First-principles data

According to RPBE, an O vacancy near the SiO2/4H-SiC interface on the polar basal-plane faces (5.2 Å into the amorphous SiO2 from interface 1, the Si face, (0001), of 4H-SiC against SiO2, total charge 0, reaction: Si-Si + H2O → Si-OH + H-Si) (remark: one path at one site in one model; not checked against measurements) has an energy of the initial state relative to the neutral site alone and H2O in the gas of 0.51 eV, an energy of the transition state relative to the neutral site alone and H2O in the gas of 1.96 eV and an energy of the final state relative to the neutral site alone and H2O in the gas of -0.83 eV.